First-principles data

LDA (VWN) predicts that Th$_4$N$_2$As$_2$SO (space group No. 21) has a m$_h$* (harmonic average over directions) of 0.274 mₑ.

MGGAC predicts that PS$_2$ (space group No. 12) has a m$_h$* (harmonic average over directions) of 0.369 mₑ.

DFT (r2SCAN) predicts that Fr$_2$NiH$_4$ (space group No. 139) (at the lattice parameters of Fr$_2$PtH$_4$) (remark: doubtful) has a m$_h$* (harmonic average over directions) of 7.751 mₑ.

DFT (PBEsol) gives K$_2$Ga$_2$As$_3$ (space group No. 14) (ε_[100] = +0.75%, uniaxial) a m$_h$* (harmonic average over directions) of 0.365 mₑ, a strain energy per atom of 0.285 meV per atom and a uniaxial stress (tension positive) of 0.476 GPa.

DFT (PBEsol) gives C$_{16}$H$_{30}$Si$_2$ (space group No. 2) (at a pressure of 0.5 GPa) a m$_h$* (harmonic average over directions) of 2.896 mₑ.

rVV10 predicts that TaS$_2$H (space group No. 160) has a m$_h$* (harmonic average over directions) of 0.939 mₑ.

DFT (PBEsol) gives In$_3$GaAl$_2$As$_6$ (space group No. 8) (biaxially strained by -1.2% in the (001) plane) a m$_h$* (harmonic average over directions) of 0.085 mₑ, a median photon energy hν for optical transitions of 3.524 eV, a strain energy per atom of 2.679 meV per atom and an average in-plane stress (tensile positive) of -1.335 GPa.

HLE17 predicts that 2H-AlN has a m$_h$* (harmonic average over directions) of 0.750 mₑ.

DFT (r2SCAN) gives MgZn$_3$STe$_3$ (space group No. 38) (uniaxially strained by +2% along [100], zero transverse strain) a m$_h$* (harmonic average over directions) of 0.353 mₑ, a strain energy per atom of 2.414 meV per atom and a uniaxial stress (tension positive) of 1.449 GPa.

rVV10 predicts that N (space group No. 136) (at a pressure of 2 GPa) has a m$_h$* (harmonic average over directions) of 3.768 mₑ.

hybrid DFT (HSE06) predicts that Ca$_3$SrNb$_2$O$_9$ (space group No. 164) (remark: doubtful) has a m$_h$* (harmonic average over directions) of 1.785 mₑ.

DFT (LDA) predicts that C$_{16}$H$_{12}$N$_2$O$_8$PtS$_4$ (space group No. 2) (at a pressure of 8 GPa) (remark: doubtful) has a m$_h$* (harmonic average over directions) of 5.045 mₑ.